DFT results

| compound | symmetry | method | absorption of a small sphere in water (400 to 700 nm) [μm²/μm³] | absorption of a small sphere in water (700 to 1350 nm) [μm²/μm³] |
|---|---|---|---|---|
| CuZn2 | C2/m | r²SCAN | 16 | 1.5 |
| Ca3Ni2Cu2As4 | P-3m1 | r²SCAN | 16 | 9.3 |
| Sc5Rh4Ir | P4/mmm | r²SCAN | 23 | 4.9 |
| cubic perovskite CaNiH3 | - | r²SCAN | 24 | 30 |
| Sr4SbAs | P4/mmm | r2SCAN+rVV10 | 7.5 | 11 |
| Ba2Au6ZnBi | C2/m | r²SCAN | 24 | 4.9 |
| YMg5Ni2 | Immm | r²SCAN | 16 | 4.6 |
| Nb6CuGa | Pm-3 | r²SCAN | 11 | 3.6 |
| GaHfTa2N2 | P63/mmc | r²SCAN | 11 | 4.9 |
| ScZrPd | Cmcm | r²SCAN | 18 | 4.5 |
| HfNb2Ru5B2 | Cmmm | r²SCAN | 6.1 | 1.7 |
| D1a WNi4 | - | r²SCAN | 7.5 | 2.9 |
| FeCo2Ni | I-4m2 | r²SCAN | 13 | 4.7 |
| La2HfIr4Ge3 | P-4m2 | r²SCAN | 11 | 6.1 |
| Y2CSb | P6_3/mmc | r²SCAN | 26 | 6.2 |
| Ti3PtC | R-3c | r²SCAN | 11 | 5.7 |
| Ti3WNi2 | P4/mmm | r²SCAN | 12 | 4.8 |
| Sr2Ca6IrAu | Fm-3m | r²SCAN | 45 | 8.3 |
| LiOsO4 | P2/c | r²SCAN | 3.9 | 16 |
| Mg2TiIr5B2 | P4/mbm | r²SCAN | 10 | 5.6 |
| Pt2Te2Se | R-3m | r2SCAN+rVV10 | 16 | 3.5 |
| Y4Pd3Pt | Pm | r²SCAN | 21 | 6.7 |
| MgNiSn4 | I4/mcm | r²SCAN | 8.9 | 3.5 |
| Ca2RuZn2 | Immm | r²SCAN | 18 | 5.6 |
| Sc3Hf2Zr3 | Immm | r²SCAN | 19 | 4.7 |
| Fe4CoRhSi2 | P-4m2 | r²SCAN | 14 | 4.2 |
| Sr2Pd4Ga3Bi | P-4m2 | r²SCAN | 34 | 3.7 |
| CaIr2Si2 | I4/mmm | r²SCAN | 20 | 6.3 |
| ZrWMo | Imma | r²SCAN | 9.2 | 3.0 |
| Sc2CrRu3 | P6_3/mmc | r²SCAN | 11 | 3.0 |
| La2ZrPd9 | P4/mmm | r²SCAN | 9.0 | 2.9 |
| Rb4NaZn3F12 | Im-3m | r²SCAN | 4.4 | 2.7 |